Simulation summary

At the r2SCAN+rVV10 level, monolayer ZrSeS stacked on monolayer WSTe (remark: unreliable, as it has next to no gap) shows an E<sub>b</sub> of 16.58 meV Å⁻², an interfacial distance of 3.577 Å and an interface dipole of 0.595 eV.